First-principles data

When the reaction Ru(EtCp)(NC4H4) → C11H12NRu* + H* (by C-H scission; Ru(EtCp)(NC4H4) = (ethylcyclopentadienyl)(pyrrolyl)ruthenium) at a full inhibitor layer of aniline (bound by aniline → C6H6N* + ½ H2; 5.4 per nm²), less one molecule per cell, on bare copper(111) (surface cell area 1.48 nm²) is calculated with r²SCAN+rVV10 (remark: not checked against measurements; the top may be a constrained point on the way into the layer), the ΔE‡ relative to the separated reactants is 1.69 eV, the activation barrier from the adsorbed state is 2.29 eV and the ΔE‡ shift of the TS level by the inhibitor (inhibited − uninhibited, best site on each) is 1.71 eV. We ran rev-vdW-DF2//r²SCAN+rVV10 on the reaction [C4H9S]* + ZrCp(NMe2)3 → NMe2* + [C4H9S]Zr(C5H5)(NMe2)2 (ZrCp(NMe2)3 = (cyclopentadienyl)tris(dimethylamido)zirconium) at a full inhibitor layer of butanethiol (bound by BuSH + OH* → C4H9S* + H2O; 3.3 per nm²) on amorphous HfO2 with 6.7 OH per nm² (1.19 nm² cell) (remark: not checked against measurements; from a constrained structure, not a true saddle; one patch of a glass that a learned potential made) and found that its ΔE‡ relative to the separated reactants is 0.67 eV and its activation barrier from the adsorbed state is 1.35 eV. When the reaction MoCl5 → MoCl4* + Cl* at a full inhibitor layer of aniline (bound by aniline → C6H6N* + ½ H2; 4.0 per nm²), less one molecule per cell, on Ru(0001) with a (2×2) overlayer of 0.25 ML O in hcp hollow sites (surface cell area 1.76 nm²) is calculated with optB88-vdW//r²SCAN+rVV10 (remark: not checked against measurements), the ΔE‡ relative to the separated reactants is -2.40 eV, the activation barrier from the adsorbed state is 0.68 eV, the ΔE‡ shift of the TS level by the inhibitor (inhibited − uninhibited, best site on each) is 1.09 eV and the energy of the adsorbed products relative to the separated reactants is -2.42 eV. We ran rev-vdW-DF2//r²SCAN+rVV10 on the reaction Ru(tmm)(CO)3 → Ru(tmm)(CO)2* + CO (Ru(tmm)(CO)3 = tricarbonyl(trimethylenemethane)ruthenium) at a full inhibitor layer of 3-hexyne (bound by hexyne + H* → C6H11*; 3.1 per nm²) on TiN(111) ending in a complete oxygen layer at the would-be nitrogen sites, with every third O atom bonded to H (surface cell area 1.62 nm²) (remark: not checked against measurements; from a constrained structure, not a true saddle) and found that its ΔE‡ relative to the separated reactants is 5.67 eV, its activation barrier from the adsorbed state is 6.01 eV and its ΔE‡ shift of the TS level by the inhibitor (inhibited − uninhibited, best site on each) is 4.47 eV. When the reaction O-H* + InCp → O-In* + CpH (InCp = (cyclopentadienyl)indium) at a full inhibitor layer of aniline (bound by aniline + OH* → C6H6N* + H2O; 4.5 per nm²) on amorphous Al2O3 with 7.2 OH per nm² (1.11 nm² cell) is calculated with ωB97M-V//r²SCAN+rVV10 (remark: not checked against measurements; one patch of a glass that a learned potential made; the slab has a lower form), the ΔE‡ relative to the separated reactants is 1.53 eV, the activation barrier from the adsorbed state is 1.94 eV, the ΔE‡ shift of the TS level by the inhibitor (inhibited − uninhibited, best site on each) is 1.48 eV, the energy of the adsorbed products relative to the separated reactants is -0.02 eV and the reaction energy to the fully separated products, referenced to the separated reactants is 0.33 eV. When the reaction Mo(cht)(CO)3 → Mo(cht)(CO)2* + CO (Mo(cht)(CO)3 = tricarbonyl(cycloheptatriene)molybdenum) on native cobalt oxide, modelled as wurtzite CoO(0001) with 5.7 bridging OH/nm² (surface cell area 1.40 nm²) is calculated with rev-vdW-DF2//r²SCAN+rVV10 (remark: r2SCAN+rVV10 missed its lab check on barriers; an approximate top, which may be no true saddle; the saddle may be that of another motion; this method nearly closes the oxide's gap), the ΔE‡ relative to the separated reactants is -0.45 eV. When the reaction [C6H6N]* + Ru(EtCp)2 → EtCp* + [C6H6N]Ru(EtCp) (Ru(EtCp)2 = bis(ethylcyclopentadienyl)ruthenium) at a full inhibitor layer of aniline (bound by aniline + OH* → C6H6N* + H2O; 3.3 per nm²), less one molecule per cell, on hexagonal-phase La2O3(0001) hydroxylated to 10.0 OH groups/nm² (surface cell area 1.20 nm²) is calculated with ωB97M-V//r²SCAN+rVV10 (remark: not checked against measurements; from a constrained structure, not a true saddle; the constraint may raise the top; the slab has a lower form; the surface has many forms, and lower ones may exist; the true top may be higher), the ΔE‡ relative to the separated reactants is 3.32 eV and the activation barrier from the adsorbed state is 4.46 eV. We ran optB88-vdW//r²SCAN+rVV10 on the reaction [C4H10O3Si]H* + HfCp(NMe2)3 → [C4H10O3Si]Hf(C5H5)(NMe2)2* + HNMe2 (HfCp(NMe2)3 = (cyclopentadienyl)tris(dimethylamido)hafnium) at a full inhibitor layer of butyltrihydroxysilane (bound by Si(nBu)(OH)3 → SiC4H11O3* + ½ H2; 5.4 per nm²), less one molecule per cell, on bare tungsten(110) (surface cell area 1.48 nm²) (remark: not checked against measurements; an unconfirmed saddle; the reference layer relaxed to a lower form) and found that its ΔE‡ relative to the separated reactants is 0.49 eV and its activation barrier from the adsorbed state is 1.47 eV. When the reaction Si-H* + MoCl5 → Si-Cl* + MoHCl4 at a full inhibitor layer of butanethiol (bound by BuSH + NH2* → C4H9S* + NH3; 3.4 per nm²), less one molecule per cell, on NH2/H-terminated Si(100)-(2×1) (one of each per dimer, all NH2 on the same side of the dimer row) (surface cell area 1.18 nm²) is calculated with HSE06-D3(BJ)//r²SCAN+rVV10 (remark: not checked against measurements; an electron may have moved between the precursor and the surface; its electronic state is in doubt), the ΔE‡ relative to the separated reactants is -0.42 eV, the activation barrier from the adsorbed state is 0.84 eV and the ΔE‡ shift of the TS level by the inhibitor (inhibited − uninhibited, best site on each) is 0.28 eV. We ran rev-vdW-DF2//r²SCAN+rVV10 on the reaction [C2H5S]* + Mo(CO)6 → [C2H5S]Mo(CO)5* + CO at a full inhibitor layer of diethyl sulfide (bound by Et2S → C2H5S* + C2H5*; 2.6 per nm²) on bare molybdenum(110) (surface cell area 1.54 nm²) (remark: not checked against measurements; from a constrained structure, not a true saddle) and found that its ΔE‡ relative to the separated reactants is 0.66 eV and its activation barrier from the adsorbed state is 1.15 eV. When the reaction CoCp2 → C10H9Co* + H* (by C-H scission; CoCp2 = bis(cyclopentadienyl)cobalt) at a full inhibitor layer of acetic acid (bound by AcOH → C2H3O2* + ½ H2; 6.8 per nm²), less one molecule per cell, on bare Co(0001) (1.47 nm² cell) is calculated with r²SCAN+rVV10 (remark: not checked against measurements; the inhibitors move aside, over an unknown barrier), the ΔE‡ relative to the separated reactants is 0.72 eV, the ΔE‡ shift of the TS level by the inhibitor (inhibited − uninhibited, best site on each) is 1.72 eV and the energy of the adsorbed products relative to the separated reactants is 0.29 eV. When the reaction Mo(PhEt)* + H2 → MoH(PhEt·H)* on AlN(0001), with NH2 on three in four of the top Al atoms and NH3 on the rest, carrying the product of Mo(PhEt)2 → Mo(PhEt)* + PhEt (1.00 nm² cell) is calculated with HSE06-D3(BJ)//r²SCAN+rVV10 (remark: not checked against measurements; a higher saddle may lie on the way; a lower path may exist; its electronic state is in doubt; the polar slab has an unscreened field; the precursor's own reaction is doubtful; the reference surface relaxed to a lower form), the ΔE‡ relative to the separated reactants is 0.67 eV.